Calculated properties

WC gives orthorhombic ScMnCo (Imma) (remark: not the ground state) a calculated band-gap energy of 0.00 eV. GGA-PBEsol gives tetragonal NaAg2PS4 (I-42m) a calculated band-gap energy of 1.46 eV.